First-principles data

- bare W(110) slab, reaction Mo(NtBu)2(NMe2)2 → Mo(NtBu)2(NMe2)* + NMe2* (Mo(NtBu)2(NMe2)2 = bis(tert-butylimido)bis(dimethylamido)molybdenum) at a full inhibitor layer of 3-hexyne (bound by hexyne → C6H9* + ½ H2; 3.4 per nm²), 10 Pa gas pressure, 1.48 nm² cell: transition-state theory on optB88-vdW//r²SCAN+rVV10 (remark: not checked against measurements; a higher saddle may lie on the way; its electronic state is in doubt; with estimated vibrations) Arrhenius activation energy for reaction from the adsorbed state (250 °C) 4.05 eV, base-10 logarithm of the unimolecular rate constant from the adsorbed state in s⁻¹ at 250 °C -29.8, log₁₀ of the forward reaction rate per surface site (s⁻¹) at 250 °C, back reaction ignored -36.1
- gaseous AlH(OSiMe3)⁺, singlet, rearranged, cation of: hydrido(trimethylsiloxo)aluminium: ωB97X-D3(BJ) Al Hirshfeld charge 0.79 e
- amorphous phase of In-Ga-Zn-O with 1:1:2 cation stoichiometry, Zn atom (bonded to 5 O; to 4 O without the defect; 3.93 Å from the defect) at interstitial H (charge -1; as a hydroxyl; nearest metals Zn at 2.3 Å, Zn at 2.5 Å, Zn at 2.6 Å, In at 2.9 Å and Zn at 2.9 Å): r²SCAN (remark: such values missed their lab check; a learned potential made the glass; it may ionize in a larger cell; metals trap two of the electrons, and in HSE06 such forms are almost never as stable as charge +1; includes a lasting rearrangement of the glass) ⁶⁷Zn C_Q -15.9 MHz, EFG tensor asymmetry 0.78
- hydroxylated monoclinic ZrO2(-111) facet bearing 4.5 bridging OH groups per square nanometer, reaction O-H* + HfCl4 → O-HfCl3* + HCl at a full inhibitor layer of aniline (bound by aniline + OH* → C6H6N* + H2O; 2.3 per nm²), 1.33 nm² supercell: ωB97M-V//r²SCAN+rVV10 (remark: not checked against measurements; an unconfirmed saddle) apparent activation energy relative to the separated reactants -2.08 eV, inhibitor-induced shift in transition-state energy (inhibited minus uninhibited surface, each at its best site) 0.33 eV
- ordered Ge0.25Si0.75 (space group P-4m2), sodium substitutional on germanium, ordered phase of the alloy: DD-RSH-CAM (remark: a further charge may be stable; this method missed its lab check) q_max (stable charge states) 1 e
- germanium impurity at the CSL Σ5 (310)[001] symmetric tilt boundary in fcc copper, one solute per 0.81 nm² of GB, occupying the most loosely packed Cu site: r²SCAN (remark: this method missed its lab check) segregation energy from substitutional solution in bulk copper (negative when the solute is bound) -0.14 eV
- CH2OH(ads) → CHOH(ads) + H(ads) on IrAl(110) with mixed Al/Ir termination: harmonic transition-state theory on optB88-vdW//rev-vdW-DF2 (remark: the same calculation in rev-vdW-DF2 missed its lab check on barriers) base-10 logarithm of the forward reaction rate constant in s⁻¹ at 200 °C 6.1, base-10 logarithm of the forward reaction rate constant in s⁻¹ at 300 °C 7.2, base-10 logarithm of the forward reaction rate constant in s⁻¹ at 400 °C 8.0, log10(k_rev/s⁻¹) at 300 °C, per site at unit coverages 3.8
- gas-phase reaction cyclo[C(CHCH3)CHCHCHCH] → cyclo[C(CHCH2)CHCHCHCH] + H: a collision-limit estimate on r²SCAN-D4//PBE0-D3(BJ) with Lindemann falloff (remark: not checked against measurements) log10 of the upper limit to the rate constant in s⁻¹ at 300 °C in 100 Pa of N2 -11.9
- Ni(cyclo[CCHCHCHCH])Cp adsorbed on Si-terminated NiSi2(111): rev-vdW-DF2 (remark: this method missed its lab check) formation energy w.r.t. Ni(s) + CH4(g) + H2(g) 10.98 eV
- Cu2O(100) with 5.6 bridging OH per nm² (a model of copper's native oxide), reaction [C5H7O2]* + Ru(tmm)(CO)3 → [C5H7O2]Ru(tmm)(CO)2* + CO (Ru(tmm)(CO)3 = tricarbonyl(trimethylenemethane)ruthenium) at a full inhibitor layer of acetylacetone (enol) (bound by Hacac + OH* → C5H7O2* + H2O; 2.8 per nm²), 1.43 nm² cell: HSE06-D3(BJ)//r²SCAN+rVV10 (remark: not checked against measurements; the separated products may be too high) overall reaction energy, separated reactants to separated products 1.18 eV
- gas-phase reaction Bi(iPr)3 → Bi(iPr)2 + iPr: ωB97M(2)//PBE0-D3(BJ) (remark: not checked against measurements) BDE at 298 K 193.5 kJ mol⁻¹
- initially bare Si0.5Ge0.5(100), with buckled dimers (p(2×2)), after adsorbing 13.1 Br per nm², 1.23 nm² surface cell: r²SCAN+rVV10 (remark: a rebuilt layer, which a real surface needn't reach; one random arrangement of the alloy) pre-modification mean Bader charge of surface Ge that becomes bonded to 1 added Br -0.03 e, mean net atomic charge (Bader) after modification, surface Ge with 1 added Br neighbours 0.38 e, mean interatomic distance, prior to modification, along the Ge–Ge back bonds that stay intact, for surface Ge binding 1 added Br 2.512 Å, dbb(Ge–Ge), mean over intact back bonds, after modification, surface Ge bonded to 1 added Br 2.487 Å
- gas-phase ion-pair formation e⁻ + MoO(OMe)2 → MoO(OMe)⁻ + OCH3⁺ (rearranged) + e⁻: CCSD(T)//ωB97X-D3(BJ) (remark: not checked against measurements; some of this molecule's thresholds have a large triples correction; a ground state's spin is unsure) reaction threshold energy from thermochemistry at 0 K 10.12 eV
- reaction Al(C2H5)2(EtCp)* → Al(C2H5)2* + (EtCp)* on Al/Ni-terminated NiAl(110): harmonic transition-state theory on RPBE//rev-vdW-DF2 (remark: only an estimate, as no saddle converged) log10(k_rev/s⁻¹) at 300 °C, per site at unit coverages 4.2, log10 of the fraction of gas-phase collisions with the surface that lead to reaction at 300 °C -15.7
- bond-breaking step O3* → O2* + O* on oxygen-precovered ruthenium (0001), 9.8 O nm⁻², surface cell area 1.02 nm²: harmonic transition-state theory on rev-vdW-DF2 (remark: this method missed its lab check on clean surfaces' barriers; no saddle was found on the path) log10(k_rev/s⁻¹) at 300 °C, per site at unit coverages -5.1, log10 of the probability of reaction per impinging gas molecule at 300 °C, provided the layer does not block it 0.0
- gaseous AsO(OH)2, name: dihydroxooxoarsenic: ωB97M-V without VV10//ωB97X-D3(BJ) net dipole moment 2.68 D
- the reaction Ti(NH3)Cp2* → Ti(NH3)(Cp)* + (Cp)* on N/Ti-terminated TiN(100): harmonic transition-state theory on optB88-vdW//rev-vdW-DF2 (remark: the same calculation in rev-vdW-DF2 missed its lab check on barriers; DFT didn't follow the whole path) base-10 logarithm of the forward reaction rate constant in s⁻¹ at 200 °C 9.3, base-10 logarithm of the forward reaction rate constant in s⁻¹ at 300 °C 10.0, base-10 logarithm of the forward reaction rate constant in s⁻¹ at 400 °C 10.5, log10(k_rev/s⁻¹) at 300 °C, per site at unit coverages 8.5
- Nb (space group Im-3m), Mo on Nb's site next to a vacancy of Nb, in the lowest form on its migration path: PBEsol (remark: a rival form or path lies close; this method missed its lab check) relaxation volume ΔV_rel -10.3 Å^3
- gas-phase reaction Al(N(CH3)2)F2 → Al(CH3NCH2)F + HF: r²SCAN-D4//PBE0-D3(BJ) (remark: not checked against measurements) reaction enthalpy at 298 K 383.5 kJ mol⁻¹
- (101) surface of α-cristobalite SiO2 with a single-silanol density of 4.9 nm⁻², etch step (*O)SiF3 + CH2F2(g) → *OCH2F + SiF4(g) (CH2F2 breaking the last Si-O back bond; once the site has reacted with 2 HF), 1.63 nm² surface cell: HSE06-D3(BJ)//r²SCAN+rVV10 with a ωB97M-V cluster correction (remark: not checked against measurements) E_ads of the reactant (negative if bound) -0.33 eV, overall reaction energy (isolated reactants to isolated products) 0.04 eV, energy of reaction from infinitely separated reactants to surface-bound products prior to desorption -0.41 eV, desorption energy of the gas-phase product 0.44 eV
- HexSH adsorbed on bare α-MoO3(010), molecular adsorbate, areal density 0.77 nm⁻²: r²SCAN+rVV10 (remark: not checked against measurements; the gap nearly closes, so it's sensitive to the cell and method) adsorption energy, defined as E(adsorbate/surface) − E(surface) − E(free adsorbate) -0.56 eV
- gas-phase dissociative ionization e⁻ + AsH2(OiPr) → AsH(OiPr)⁺ + H + 2 e⁻: PBE0-D3(BJ)//ωB97X-D3(BJ) (remark: not checked against measurements) reaction threshold energy from thermochemistry at 0 K 10.55 eV
- near-surface outward diffusion of atomic O in the Al-terminated Al3Ta(110) slab, 1.4 O atoms/nm², from the most stable subsurface site within 2.15 Å of the surface to the most stable surface site: r²SCAN+rVV10 on rescaled rev-vdW-DF2 geometries (remark: not checked against measurements) overall classical barrier height (ZPE excluded) 0.73 eV
- Co(0001) (clean surface), surface Co atom (bonded to 9 Co, and to Mo of the adsorbate; 0.2 Å below the adsorbate-free surface's top heavy atom) beside the adsorbed product of the step MoCl4* → MoCl3* + Cl* (earlier: MoCl5 dissociates at its bond to Cl), θ = 1.19 nm⁻²: r²SCAN ΔSCF on r²SCAN+rVV10 geometries (remark: its lab check passed, but had no case like this; the product may have lower forms; about the mean of a spin-split line) ΔBE(Co 2p3/2) vs. the substrate peak 0.25 eV, initial-state term of ΔEB(Co 2p3/2) relative to the substrate line 0.21 eV, Co 2p3/2 XPS shift due to final-state effects, measured from the substrate's own peak 0.04 eV